With PBE surface energies in the Wulff construction, we obtain for TiRe (B$_2$) evaluated at 0 on the Re-richness scale a proportion of the predominant facets of 94.4 %.

Calculations on CuAl$_2$ (C$_1$) evaluated at 0.75 on the Al-richness scale with VASP (PBEsol) yield a proportion of the predominant facets of 59.3 %, a Φ$_{avg}$ of 4.34 eV and an average surface stress f of -0.348 N/m.

With VASP (PBEsol), we obtain for Rh$_3$Ta in the L1_2 structure at tantalum richness 0.1 a proportion of the predominant facets of 40.8 %, a Φ$_{avg}$ of 4.83 eV and a spread in electron work function (EWF) of 327 meV.

With PBE surface energies in the Wulff construction, we obtain for Ir3Ti (L12) at Ti richness 0.2 a proportion of the predominant facets of 56.2 %.

Calculations on NiSi$_2$ (C$_1$) evaluated at 0.7 on the Si-richness scale with Quantum ESPRESSO (PBE, unrelaxed) yield a proportion of the predominant facets of 70.0 %, a Φ$_{avg}$ of 4.63 eV and a spread in electron work function (EWF) of 187 meV.

With our DFT code (PBE, five facets), we obtain for NiAl (B$_2$) evaluated at 0.15 on the Al-richness scale a proportion of the predominant facets of 98.3 %.

Calculations on AgMg (B$_2$) evaluated at 0.1 on the Mg-richness scale with VASP (PBEsol) yield a proportion of the predominant facets of 81.9 %.